r²SCAN+rVV10 gives SnSb₄Se₇ in No. 164 a bulk modulus of 38 GPa.
r2SCAN meta-GGA gives TaMoO₅ in No. 51 an energy of formation of -2.5 eV/atom.
BEEF-vdW gives Bi₉Se₄S₂ in No. 2 a density of states within about 0.4 eV of the Fermi level of 0.403 states/eV per atom.
HSE06 hybrid DFT predicts that Zr₃Ni₄ in No. 139 has a calculated band gap of 0.0 eV.
rev-vdW-DF2 gives ZrMo₂SnSe₈ in No. 10 a volume of 23 Å³/atom.
MACE-MPA-0 (machine-learned potential) predicts that TaWMo₄CuIr in No. 25 (+2% (010) biaxial strain) has an energy relative to the unstrained cell of 17.78 meV/atom and a mean in-plane stress, positive in tension of 8.750 GPa.
PET-OMAD-S (machine-learned potential) predicts that Al₂ZnSnN₄ in No. 6 (remark: without LO-TO splitting) has a top optical phonon of 721 cm-1.
DFT (PBEsol) predicts that D019 Fe3Ga in P63/mmc (-1.5% biaxial strain in the (0001) plane) has a net moment of 1.6 μB/atom.
LMBJ predicts that C₂H₄O₂SSe in No. 7 has a calculated band gap of 4.7 eV.
rVV10 gives C₂₂H₁₄N₂O₂S in No. 15 (-0.8% (100) biaxial strain) (remark: doubtful) a hole mass (harmonic mean over directions) of 6.720 m_e.
DFT (PBEsol) gives Zn₃In₂Se₆ in No. 146 (+1.5% uniaxial strain parallel to [112̄0]) a hole mass (harmonic mean over directions) of 0.286 m_e, an energy relative to the unstrained cell of 0.953 meV/atom and a uniaxial stress, positive in tension of 0.869 GPa.
SevenNet-l3i5 (machine-learned potential) gives KZnCl₃ in No. 221 a longitudinal speed of sound in a polycrystal of 4.446 km/s, a transverse speed of sound in a polycrystal of 2.398 km/s and an elastic Debye temperature of 274.1 K.
PET-OMat-S (machine-learned potential) predicts that TiW2Mo3Co7 in R3m has an energy of formation of -0.1 eV/atom.
DFT-LDA predicts that UNi₂Ge₂ in No. 139 has a net moment of 0.0 μB/atom.
PET-OMat-S (machine-learned potential) predicts that ZrNiSi₃ in No. 65 has a volume of 15 Å³/atom.
PET-OMAD-S (machine-learned potential) predicts that Zr₄NbN₄ in No. 87 has a volume of 13 Å³/atom.
PET-OMat-S (machine-learned potential) predicts that In₃Ga₂As₅ in No. 5 (-1.2% (100) biaxial strain) has an energy relative to the unstrained cell of 2.043 meV/atom and a mean in-plane stress, positive in tension of -1.037 GPa.
PBEsol+SOC gives Co2Al3 in I4/mmm (at 4.5 GPa) a net moment of 0.2 μB/atom.
HSE06 hybrid DFT predicts that FePt₂Pd₆ in No. 12 has a net moment of 0.7 μB/atom.
vdW-DF2 predicts that La₂Y₄Li₅Ag in No. 139 has a density of states within about 0.4 eV of the Fermi level of 1.229 states/eV per atom.
DFT (PBEsol) predicts that Fe₃Ni₇ in No. 12 has a bulk modulus of 220 GPa.
vdW-DF-cx gives YRu₂Zn₃ in No. 191 an energy of formation of -0.2 eV/atom.
DFT (PBEsol) gives Sr₃Al₂O₆ (tristrontium aluminate) in No. 139 a hole mass (harmonic mean over directions) of 1.054 m_e.
r2SCAN meta-GGA gives Sr₂Sb₂O₇ (strontium pyroantimonate) in No. 12 an energy of formation of -2.2 eV/atom.